First-principles data

Crystal & Space group & Case & Functional & Result & experiment \\
\hline
trigonal Ca$_3$CuIn$_3$Si$_2$ (calcium copper indium silicide) & P31m & neutral vacant Si site, 27-atom supercell & r²SCAN+D3(BJ) & electronic DOS in a window of about ±0.4 eV centered on the Fermi energy 0.259 states/eV per atom & - \\
LiAg3Cl4 & I-42m & (100) surface, 5.8 Å film & HISS+SOC & calculated band-gap energy 4.56 eV & - \\
SrNiCu2 & R3m & (11-20) surface, 10.3 Å film & rVV10 & electronic DOS in a window of about ±0.2 eV centered on the Fermi energy 0.540 states/eV per atom & - \\
γ-tellurium dioxide & - & - & r²SCAN+D4 & ΔH$_f$ -1.11 eV atom⁻¹ & TeO2 (P41212): formation enthalpy = -77.69 kcal/mol, or -1.123 eV/atom (298 K) \\